Calculated properties

Crystal & Space group & Theory & Remark & Highest-frequency Γ mode without LO–TO splitting [1/cm] \\
\hline
CaIr2SiGe & P4/nmm & DFT (PBEsol) & without LO-TO splitting & 450 \\
AuAsTe & P2$_{1}$/c & PET-MAD-S 1.6 (machine-learned potential) & without LO-TO splitting & 211 \\
Ti$_{2}$NbB$_{4}$ & Immm & DFT (PBEsol) & without LO-TO splitting & 797 \\
MgZrSb & P4/nmm & SOGGA & without LO-TO splitting & 258 \\
Cr$_{3}$B$_{2}$ & P4/mbm & SevenNet-l3i5 (machine-learned potential) & without LO-TO splitting & 716 \\
In$_{5}$N$_{4}$P & R3m & DFT (PBEsol) & without LO-TO splitting & 553 \\
TaNi$_{2}$Al$_{3}$ & P4/mmm & DFT (PBEsol) & without LO-TO splitting & 363 \\
La2Pd4P3 & I-4m2 & MACE-MPA-0 (machine-learned potential) & without LO-TO splitting & 310 \\
YMoN$_{3}$ & P2$_{1}$/m & PET-OMat-S (machine-learned potential) & without LO-TO splitting & 913 \\
ScIrCoIn & F-43m & PET-OMat-S (machine-learned potential) & without LO-TO splitting & 240 \\
ZrInSn$_{2}$ & P4/mmm & MACE-MPA-0 (machine-learned potential) & without LO-TO splitting & 173 \\
La3RhPt2In3 & P-62m & MACE-MPA-0 (machine-learned potential) & without LO-TO splitting & 171 \\
CoNiCu$_{4}$ & Cm & DFT (PBEsol) & without LO-TO splitting & 282 \\
SrCaNI & R-3m & PET-OMat-S+D3(BJ) (machine-learned potential) & without LO-TO splitting & 441 \\
PtPd$_{2}$Ge$_{4}$ & R-3m & DFT (PBEsol) & without LO-TO splitting & 219 \\
ScGeTaO6 & P42nm & DFT (PBEsol) & without LO-TO splitting & 824 \\